{"compound": "aqueous reaction HOOCCOOH + Zn(OH)(OSn(OH)3)(H2O)2 → Sn(OH)3(OC(O)(C(O)(OH))) + Zn(OH)2(H2O)2", "system": "undissociated molecules at 1 mol/L in pure water, no explicit solvent", "method": "ωB97M-V/C-PCM//B3LYP-D4", "remark": "checked against only a few measurements", "Gibbs free energy of reaction at 25 °C [kJ/mol]": 6.6}